r2SCAN+U predicts that Co2Cs3O5 in C2/m (remark: the magnetic order is undecided) has a largest atomic moment of 2.86 μB, a magnetisation of 0.06 T and a lead of parallel spins over the best other order of -232 meV per magnetic atom.
r2SCAN+U predicts that epsilon-iron(III) oxyhydroxide in Pmn2_1 has a largest atomic moment of 3.92 μB, a magnetisation of 0.00 T and a lead of parallel spins over the best other order of -192 meV per magnetic atom. When FeO(OH) (α (goethite), Pnma) is measured, the ordered moment is 4 μB (for Fe). When FeO(OH) (goethite, Pnma) is measured, the saturation magnetisation is 0.0025 T (weak moment from uncompensated spins at vacancies).
r2SCAN meta-GGA gives IrU2Ge2 in C2/m (remark: the magnetic order is undecided) a largest atomic moment of 2.34 μB, a magnetisation of 0.57 T, a size of the spin polarisation at Fermi level of 73 % and a lead of parallel spins over the best other order of 3 meV per magnetic atom.
r2SCAN meta-GGA gives CoNiBa2O5 in C2 a largest atomic moment of 1.52 μB, a magnetisation of 0.00 T and a lead of parallel spins over the best other order of -103 meV per magnetic atom.
r2SCAN meta-GGA gives Cr2VB2C in Cmmm (remark: the magnetic order is undecided) a largest atomic moment of 0.43 μB, a magnetisation of 0.00 T, a size of the spin polarisation at Fermi level of 0.0 % and a lead of parallel spins over the best other order of -2 meV per magnetic atom.
r2SCAN+U gives Fe3O4F in P-1 a largest atomic moment of 3.90 μB, a magnetisation of 0.64 T and a lead of parallel spins over the best other order of -252 meV per magnetic atom.
r2SCAN+U predicts that Co5O8 in R-3m has a largest atomic moment of 2.36 μB, a magnetisation of 0.00 T and a lead of parallel spins over the best other order of -25 meV per magnetic atom.
GGA-PBE gives CsCl-type GdAg in Pm-3m a largest atomic moment of 7.04 μB, a magnetisation of 0.00 T, a size of the spin polarisation at Fermi level of 0.0 % and a lead of parallel spins over the best other order of -23 meV per magnetic atom.